First-principles data

LiInPb2 (P2/m, no. 10) by DFT (r2SCAN) => formation energy -0.1 eV per atom